Calculations on AgTiNbO5 (P21/c) with r2SCAN yield a theoretical smallest direct gap of 2.59 eV.
Calculations on FePtInO5 (P1) with r2SCAN+U yield a theoretical smallest direct gap of 1.73 eV.
With r2SCAN, we obtain for triclinic Zr$_{2}$Nb(SO$_{4}$)$_{4}$F$_{5}$ (P1) (nonmagnetic calculation) a theoretical smallest direct gap of 3.07 eV.
With HSE06, we obtain for TlFeO2 (P2_1, #4) a theoretical smallest direct gap of 3.18 eV.
With HSE06, we obtain for monoclinic Li$_{4}$C$_{3}$ (C2/m) a theoretical smallest direct gap of 2.89 eV.
With HSE06, we obtain for MgSiO3 (C2/c) a theoretical smallest direct gap of 6.20 eV. As measured, MgSiO3 (enstatite, Pbca) has a band gap of 8.8 eV (300 K, normal-incidence specular reflectance).
Calculations on monoclinic Bi$_{4}$OTe$_{3}$IF$_{3}$ (Cm) with HSE06 yield a theoretical smallest direct gap of 1.07 eV and a theoretical E$_{g}$ (with SOC) of 0.96 eV.
Calculations on monoclinic SrScF$_{5}$ (C2/c) with r2SCAN yield a theoretical smallest direct gap of 6.52 eV.
Calculations on tetragonal MnGeO$_{4}$ (I4$_{1}$md) with HSE06 yield a theoretical smallest direct gap of 2.82 eV and a theoretical E$_{g}$ (with SOC) of 2.45 eV.
Calculations on trigonal KMgAlIrO$_{6}$ (P312) with HSE06 yield a theoretical smallest direct gap of 2.06 eV.
Calculations on GaRuO4 (Cmmm) with HSE06 yield a theoretical smallest direct gap of 1.28 eV.
Calculations on monoclinic TbInSiO$_{5}$ (C2/c) with r2SCAN+rVV10 (remark: 4f levels left out) yield a theoretical smallest direct gap of 3.56 eV.
With HSE06, we obtain for trigonal LiBe$_{4}$N$_{3}$ (P3m1) a theoretical smallest direct gap of 5.34 eV.
Calculations on Y2MoN4 (P21) with r2SCAN yield a theoretical smallest direct gap of 1.99 eV.
Calculations on TmY3Se3S3 (I213) with HSE06 (remark: 4f levels left out) yield a theoretical smallest direct gap of 2.82 eV.
With HSE06, we obtain for monoclinic W$_{4}$ON$_{5}$ (Cm) a theoretical smallest direct gap of 0.52 eV and a D$_{calc}$ of 12.45 g/cm³.